DFT results

transition-state theory on ωB97M-V//r2SCAN+rVV10 run on methylated amorphous SiO2 (a model of SiOCH), with 2.8 Si-CH3 and 1.4 OH per nm², benzaldehyde adsorbed, 1.45 nm² cell, gas at 10 Pa (remark: not checked against measurements; a lower, reacted state exists; one patch of a glass that a learned potential made; the slab may have a lower form) finished: log10 of the equilibrium fractional coverage by the intact molecule at 250 °C, ignoring reactions = -5.8